DFT results

We ran PBEsol on diffusion of the pair of substitutional F and a vacancy on N sites along the Σ3 (111)[1-10] symmetric tilt grain boundary in rock-salt TiN (remark: not checked against measurements) and found that its defect segregation energy, E_seg, from the TiN bulk to the boundary (negative for attraction) is -0.29 eV.